First-principles data

* (100)-oriented PtSnTe surface (Pca2₁, no. 29), slab thickness = 9.7 Å: PET-OMAD-S (machine-learned potential) specific surface energy 0.8 J/m²